Simulation summary

When the (110) surface of TiPdNiSn in F-43m (8.8 Å film) is calculated with WC (remark: doubtful: it includes the strain energy of another functional's geometry), the γ_surf is 1.57 J/m².